{"formula": "Ga5CoY", "sg": "P4/mmm", "xc": "GGA-PBE", "mean atomic volume [Å³/atom]": 17}